Computed values

We ran an optimally tuned hybrid (PBE-based, with a spin-orbit correction) on BeGeN2 (space group Pmc21) and found that its calculated E<sub>g</sub>,dir − E<sub>g</sub>,fund (OT hybrid functional) is 0.00 eV.